DFT results

At the PET-OMat-S (machine-learned potential) level, TaZn3 (Pm-3m) shows a lowest zone-center optical phonon frequency (negative if imaginary) of 135.0 cm^-1. At the DFT-PBEsol level, In5BN3P3 (Cm, no. 8) shows a volume per atom of 18.0 Å³ per atom. At the DFT (LDA) level, MnPt2CoB2 (Cm, no. 8) shows a magnetization M of 0.59 Bohr magnetons per atom. At the PET-OMat-S (machine-learned potential) level, Ga2CS (R3m) shows an E_f of -0.05 eV per atom. According to PET-MAD-S 1.6+D3(BJ) (machine-learned potential), NaBr2F (P4/mmm, no. 123) (at 0.5 gigapascals) has a volume per atom of 22.7 Å³ per atom. At the mBJ level, chalcopyrite ZnSiAs2 (ε_biax = -1% in the (100) plane) shows a mh* (harmonic average over directions) of 0.238 mₑ. According to DFT-PBEsol, RuCoAl2 (P4/mmm, no. 123) (-2.4% biaxial strain in (001), no Poisson relaxation) has a lowest zone-center optical phonon frequency (negative if imaginary) of 198.8 cm^-1. According to SevenNet-0 (machine-learned potential), GeSi5 (P2/m) (at 1 GPa) has a volume per atom of 20.7 Å³ per atom. At the DFT-PBEsol level, In3PAsSb (Cm) (+1.2% biaxial strain in the (100) plane) shows a distance from Sb to its farthest first-shell neighbor of 2.812 Å and a (100) out-of-plane strain of -0.814 %. According to HSE06@PBE, Sr2HgB2O6 (R-3m, no. 166) (ε_biax = -1% in the (0001) plane) has a computed direct gap Eg,dir of 3.167 eV. At the DFT-PBEsol level, Ga5AlN6 (R3, no. 146) (ε_biax = -0.8% in the (0001) plane) shows a computed band gap Eg of 2.29 eV. According to DFT-PBEsol, BaGa5 (P6/mmm, no. 191) has an E_f of -0.32 eV per atom. According to DFT-PBE, CsRbPtI6 (F-43m, no. 216) has a Poisson's ratio (Hill) of 0.279, an aggregate compressional wave velocity VP of 1.744 km s⁻¹, a vt (polycrystal) of 0.966 km s⁻¹ and a Debye temperature from elastic constants of 90.27 K. At the DFT-PBE level, cubic BaTiO3 shows a computed band gap Eg of 1.81 eV. In the lab, BaTiO3 (Pm-3m) shows a band gap of 3.41 eV (thermal gap from high-temperature equilibrium conductivity (above 600 C), conductivity minimum vs PO2). According to rev-vdW-DF2, WNbP2Br2 (P-6m2, no. 187) (ε_biax = +0.8% in the (0001) plane) has a D(E) averaged from about 0.2 eV below to about 0.2 eV above EF of 0.728 states/eV per atom, a strain-induced change in total energy of 0.953 meV per atom and an average in-plane normal stress (+ tensile, − compressive) of 1.110 GPa. At the LDA+SOC level, WNi (P4/mmm, no. 123) (+1.6% biaxial strain in (001), no Poisson relaxation) shows a D(E) averaged from about 0.2 eV below to about 0.2 eV above EF of 0.921 states/eV per atom and an average vF of 3.893 10⁵ m/s. According to DFT-PBE, AlTaSi2 (R3m) (at 8 GPa) has a volume per atom of 16.2 Å³ per atom. At the CHGNet 0.3.0 (machine-learned potential) level, GeSi3O8 (C2/m) (-1% biaxial strain in the (100) plane) shows a volume per atom of 8.4 Å³ per atom. According to DFT-PBEsol, ordered Ta0.5Nb0.5Co3 (P-6m2, no. 187) (-2.4% uniaxial deformation along [0001]) has a lattice parameter a of 5.130 Å, a c of 3.994 Å, a mass density of 11.44 g/cm^3, a mean distance to the closest neighbouring atom of 2.450 Å, a shortest Ta–neighbor distance in the first coordination shell of 2.538 Å and a distance from Ta to its farthest first-shell neighbor of 2.566 Å. At the DFT-PBEsol level, ScInGa2O6 (R3, no. 146) (R3 ordering, 46% unlike pairs) shows a volume per atom of 11.0 Å³ per atom. At the PBE+U level, GdYMnSe4 (P21) shows an E_f of -1.71 eV per atom. According to DFT-r2SCAN, ordered Sn0.5Ge0.5 (P6_3/mmc, no. 194) (at 6 gigapascals) (remark: doubtful: it includes the strain energy of another functional's geometry) has an enthalpy difference with respect to the zincblende (ZB) structure of 102.7 meV per atom. At the PET-OMat-S (machine-learned potential) level, InGa4YN6 (P3m1) shows a volume per atom of 13.5 Å³ per atom. At the DFT-PBEsol level, a sheet of Ge4NBr4Cl (remark: doubtful) shows an ionization energy of 5.65 eV.